First-principles data

Q: What does sX-LDA give for the (001) surface plane of SrP2 (space group P21/c, no. 14) (t_film = 5.9 Å)?
A: The ionization potential is 3.92 eV.